First-principles data

[r2SCAN] B2 TiRu [Pm-3m]: net magnetization = 0.00 Bohr magnetons per atom
[r2SCAN] Ra3Ir4Ge4 [I-43m]: net magnetization = 0.00 Bohr magnetons per atom